tetragonal PaCl₄ (I4₁/amd), (001) face, film 9.4 angstroms in thickness by r²SCAN → E_vac − E_VBM 5.0 eV
HfVGa, (100) film, about 9 Å thick (on the ordered crystal's own axes), with In for the outermost Ga by HSE → work function 4.1 eV
tetragonal AgCu₂I₄ (I-4), neutral Cu on the Ag site, simulation box of 35 atoms by r2SCAN+rVV10 → N(E) within ~0.4 eV of EF 0.718 states/eV per atom
cubic NbW (Fd-3m), (111) face, film 18.5 angstroms in thickness by PBEsol+SOC → N(E) within ~0.2 eV of EF 0.737 states/eV per atom